Calculated properties

HSE06+D3(BJ) predicts that an O vacancy in the near-interface region of amorphous HfO<sub>2</sub> on a single WS<sub>2</sub> layer (layer: amorphous HfO<sub>2</sub>, distance from interface 2: 3.0 Å, bonded atoms: 4 Hf) (remark: one site in one model; one charge is only metastable; a nearby site is lower; a lower state of another sort isn't counted; a lower structure may be missing; this method missed its lab check) has a transition level above valence band of monolayer WS2 (+2/+1) of 2.24 eV, a transition level below conduction band of monolayer WS2 (+2/+1) of -0.17 eV, a transition level above valence band of amorphous HfO2 (+2/+1) of 3.56 eV and a transition level below conduction band of amorphous HfO2 (+2/+1) of 1.99 eV.